First-principles data

the reaction Mo(C6H6)* → Mo(cyclo[CCHCHCHCHCH])* + H* on Mo(110) by harmonic transition-state theory on optB88-vdW//rev-vdW-DF2 (remark: the same calculation in rev-vdW-DF2 missed its lab check on barriers) → log10(kf/s⁻¹) at 200 °C 5.0, log10(kf/s⁻¹) at 300 °C 6.5, log10(kf/s⁻¹) at 400 °C 7.5, log10 of the reverse rate coefficient in s⁻¹ per surface site at 300 °C, for unit coverages of the reacting species 2.4
amorphous InZnO_x (In/Zn = 2/1), O atom (bonded to 3 In and 2 Zn; 3.88 Å from the defect) at interstitial H (charge -1; as a hydroxyl; nearest metals In at 2.5 Å, In at 2.8 Å, In at 2.8 Å, In at 3.1 Å and In at 3.4 Å) by r²SCAN (remark: not checked against measurements; a learned potential made the glass; metals trap two of the electrons, and in HSE06 such forms are almost never as stable as charge +1; includes a lasting rearrangement of the glass; without the cell's charged background, about 0.2 eV higher per unit of positive charge; with the core hole its sign may differ) → initial-state O 1s core-level shift (CLS) from the mean O binding energy in the defect-free film 0.22 eV, defect-induced initial-state shift in the O 1s binding energy of the same atom 0.47 eV
wurtzite ZnO (space group #186), oxygen–zinc divacancy (V_O–V_Zn), ground-state configuration in each charge state by HSE (remark: not checked against measurements) → lowest eigenvalue of the elastic dipole tensor in charge state 0 (positive for lattice expansion) 7.1 eV, middle principal value of the elastic dipole tensor Pij at q = 0 (positive = expands the crystal) 8.2 eV, maximum eigenvalue of the elastic dipole tensor Pij for q = 0 (positive = expansive) 8.3 eV
reaction Ru(C2H5)Cp(CO)2* → Ru(cyclo[CCHCHCHCH])(C2H5)(CO)2* + H* on Ru(0001) precovered with 1.3 (Cp) per nm², 1.59 nm² surface supercell by r2SCAN+rVV10//rev-vdW-DF2 (remark: the same calculation in rev-vdW-DF2 missed its lab check on clean surfaces' barriers) → activation energy from the adsorbed reactant 0.10 eV, TS energy vs. gas-phase reactant -3.13 eV, change in transition-state energy from the clean surface, with both energies relative to the gas 0.03 eV
(0001) face of α-quartz (SiO₂), originally adsorbate-free and capped by Si-O-Si bridges, with 1.4 × 10¹⁴ O atoms/cm² each replaced by 2 F, surface unit cell of 1.44 nm² by HSE06//r2SCAN+rVV10 → E_VBM − E_vac for the upper half of the slab -10.00 eV, lowest empty level of the top half of the slab, measured from vacuum -1.53 eV
low-density a-InGaZnO₄ (ρ = 5.53 g/cm³), O atom (of a hydroxyl; neighbours Ga at 1.87 Å (which has 4 O), In at 2.24 Å (6 O); H at 1.019 Å; 1.02 Å from the defect) at interstitial H (charge -1; as a hydroxyl; nearest metals Ga at 2.2 Å, Zn at 2.4 Å, In at 2.7 Å, Ga at 2.8 Å and Zn at 2.9 Å) by HSE06 ΔSCF on r2SCAN geometries (remark: a learned potential made the glass; metals trap two of the electrons, and in HSE06 such forms are almost never as stable as charge +1; includes a lasting rearrangement of the glass; without the cell's charged background, about 0.2 eV higher per unit of positive charge) → O 1s core-level binding energy shift relative to the O average in the defect-free film 1.05 eV
β-Ga₂O₃ (space group #12), phosphorus replacing oxygen (P_O), net charge 0, electron spin 1/2, host O site with 3 bonds to Ga averaging 1.91 Å, symmetry close to Cs by DD-PBE0 on HSE06 geometries (remark: this charge is never the stable one) → net spin magnetization summed over all Ga sites 0.08 electrons, net spin magnetization summed over all O sites 0.26 electrons, net spin magnetization summed over all P sites 0.67 electrons
polar orthorhombic ZrO₂ (space group Pca2₁), (111) epitaxial film, +3% biaxial strain, polarization reversal of 32 formula units along the lowest path found without constraints by HSE06 on r2SCAN+rVV10 geometries → computed energy band gap (at the transition state) 5.73 eV